| crystal | space group | case | method | remark | directionally averaged hole effective mass (harmonic mean) [m0] |
|---|---|---|---|---|---|
| InGa4P5 | I-4, tetragonal | cell parameters taken from InGa4As5 | DFT-PBE | - | 0.129 |
| SiO2 | Cc, monoclinic | under uniaxial strain of -3.6% in the [010] direction | DFT-PBEsol | doubtful | 2.430 |